Computed values

1. Sc2NbCo5Si2 (P4/mbm): DFT-r2SCAN Sc 3d orbital occupancy per atom 1.9, mean energy of the filled scandium 3d states measured from the Fermi level -2.26 eV, Nb 4d orbital occupancy per atom 4.3, mean energy of the filled niobium 4d states measured from the Fermi level -2.74 eV, Co 3d orbital occupancy per atom 7.9, mean energy of the filled cobalt 3d states measured from the Fermi level -2.23 eV